DFT results

r2SCAN run on Bi₃O₃(AsO₄) (#160) (remark: signs depend on the cell's orientation) finished: ionic Pockels coefficient r33 = 9.96 pm/V, ionic Pockels coefficient r51 = 5.55 pm/V, ionic Pockels coefficient r13 = 4.98 pm/V, ionic Pockels coefficient r22 = 0.24 pm/V
r²SCAN and r²SCAN+rVV10 run on MgHg₂S₃ (#36) (remark: signs depend on the cell's orientation) finished: ionic Pockels coefficient r33 = -6.80 pm/V, ionic Pockels coefficient r23 = 3.75 pm/V, ionic Pockels coefficient r42 = 2.31 pm/V, ionic Pockels coefficient r51 = 2.22 pm/V, ionic Pockels coefficient r13 = 1.90 pm/V
r²SCAN and r²SCAN+rVV10 run on Sr₄Bi₂O (#107) (remark: signs depend on the cell's orientation) finished: ionic Pockels coefficient r13 = 2.66 pm/V, ionic Pockels coefficient r51 = 0.65 pm/V, ionic Pockels coefficient r33 = -0.29 pm/V
r2SCAN run on Mg₂Ge₂As₃P (#5) (remark: signs depend on the cell's orientation) finished: ionic Pockels coefficient r61 = -0.67 pm/V, ionic Pockels coefficient r43 = 0.63 pm/V, ionic Pockels coefficient r32 = 0.53 pm/V, ionic Pockels coefficient r12 = -0.67 pm/V, ionic Pockels coefficient r41 = 0.44 pm/V, ionic Pockels coefficient r63 = 0.25 pm/V
r²SCAN and r²SCAN+rVV10 run on Ga₂TeSe₂ (#109) (remark: signs depend on the cell's orientation) finished: ionic Pockels coefficient r33 = -0.17 pm/V, ionic Pockels coefficient r13 = -0.04 pm/V, ionic Pockels coefficient r51 = -0.39 pm/V
r2SCAN run on La₂GeMoO₈ (#82) (remark: signs depend on the cell's orientation) finished: ionic Pockels coefficient r41 = -2.80 pm/V, ionic Pockels coefficient r63 = -2.20 pm/V, ionic Pockels coefficient r51 = -0.53 pm/V, ionic Pockels coefficient r13 = -0.30 pm/V
r²SCAN and r²SCAN+rVV10 run on AgAuAl2Te4 (I-42m) (remark: signs depend on the cell's orientation) finished: ionic Pockels coefficient r41 = 1.70 pm/V, ionic Pockels coefficient r63 = 0.88 pm/V
r²SCAN and r²SCAN+rVV10 run on AgIn₄GaSe₈ (#111) (remark: signs depend on the cell's orientation) finished: ionic Pockels coefficient r41 = 1.63 pm/V, ionic Pockels coefficient r63 = 0.80 pm/V
r2SCAN run on lithium metasilicate (Li₂SiO₃) (#36) (remark: signs depend on the cell's orientation) finished: ionic Pockels coefficient r33 = 1.75 pm/V, ionic Pockels coefficient r42 = -0.43 pm/V, ionic Pockels coefficient r23 = -0.15 pm/V, ionic Pockels coefficient r51 = -0.27 pm/V, ionic Pockels coefficient r13 = -0.08 pm/V
r2SCAN run on YInV₂O₈ (#119) (remark: signs depend on the cell's orientation) finished: ionic Pockels coefficient r13 = 1.25 pm/V, ionic Pockels coefficient r51 = -0.30 pm/V
r2SCAN run on LaWBO6 (P21) (remark: signs depend on the cell's orientation) finished: ionic Pockels coefficient r61 = -2.95 pm/V, ionic Pockels coefficient r22 = -2.43 pm/V, ionic Pockels coefficient r12 = -0.63 pm/V, ionic Pockels coefficient r43 = -0.38 pm/V, ionic Pockels coefficient r41 = 0.36 pm/V, ionic Pockels coefficient r63 = 0.35 pm/V
r2SCAN run on Nb₂MoO₈ (#1) (remark: signs depend on the cell's orientation) finished: ionic Pockels coefficient r11 = 4.51 pm/V, ionic Pockels coefficient r53 = 4.88 pm/V, ionic Pockels coefficient r43 = 3.46 pm/V, ionic Pockels coefficient r22 = 2.66 pm/V, ionic Pockels coefficient r32 = 0.70 pm/V, ionic Pockels coefficient r31 = 0.64 pm/V